Calculated properties

| compound | theory | remark | electron barrier [eV] | hole barrier [eV] |
|---|---|---|---|---|
| Co2AlSi2(0001)/CaO(100), lattice match 2 | r²SCAN+rVV10 with HSE06 band edges | this method failed a lab check: a barrier's change between two metals on one substrate | 1.59 | 3.72 |
| Ta2Te3(20-1)/KBr(100) | r²SCAN+rVV10 with HSE06 band edges | this method failed a lab check: a barrier's change between two metals on one substrate | 3.64 | 1.88 |